First-principles data

We ran r2SCAN+rVV10 on WCl5/fluorinated β-Ga2O3(010) (F_t 2.9 nm⁻², F_br 8.7 nm⁻²) (molecular adsorption, coverage 0.73 nm⁻²) (remark: the surface is metastable, as it has a lower form; at best metastable, as a reacted form is lower in r2SCAN+rVV10; a bond of the surface opens) and found that its shortest bond from adsorbate Cl to surface Ga is 2.25 Å, its shortest bond from adsorbate W to surface O is 1.78 Å and its largest change in W-Cl bond length on adsorption is 0.382 Å.